Computed values

compound & space group & system & functional & remark & result \\
\hline
tetragonal chalcocite (copper(I) sulfide) & - & -0.5% [110] uniaxial strain & PBEsol & - & average electron effective mass 0.29 m0 \\
HfWSbP & Imm2 & -2.4% equibiaxial strain in (001) & PBE & - & longest Sb bond length in the first coordination shell 2.890 Å; strain component in the direction normal to (001) 2.637 % \\
LaYAl$_{2}$O$_{6}$ & Imm2 & - & MACE-MPA-0+D3(BJ) (machine-learned potential) & - & formation energy from the elements -3.56 eV atom⁻¹ \\
V6RuGe & Pm-3 & - & MACE-MPA-0 (machine-learned potential) & without LO-TO splitting & ω$_{max}$(Γ) 218 1/cm \\
Ti$_{3}$VO$_{6}$ & R3 & under uniaxial strain of +2.25% in the [11-20] direction, other dimensions fixed & MACE-MPA-0 (machine-learned potential) & - & E(ε) − E(0) 4.497 meV atom⁻¹; uniaxial stress (+ tensile, − compressive) 5.944 GPa \\
ordered Zr$_{0.5}$Hf$_{0.5}$C & P4/mmm & - & PBEsol & - & B$_{0}$ 243 GPa \\
ordered In$_{0.5}$GaAl$_{0.5}$O$_{3}$ & Cm & pressurized to 9 GPa & PBE & - & average electron effective mass 0.25 m0 \\
tin disulfide (SnS$_{2}$) & - & sheet & HSE06@PBE & - & computed E$_{g}$ (direct) 2.631 eV \\
Al4TeSeS2 & P3m1 & - & LDA & - & mean atomic volume 23.7 Å^3/atom \\
hafnium germanate (HfGeO$_{4}$) & Cmmm & -2.4% equibiaxial strain in (010) & GW (G0W0@LDA) & - & computed E$_{gap}$ 4.02 eV \\
Eu2Ni7In16 & Cmmm & - & PBE+U & - & maximum local spin moment 6.730 μ_B \\
Ag3SiP7 & P21/m & - & LDA & doubtful: the gap is so narrow that the bands may be inverted & average electron effective mass 0.31 m0 \\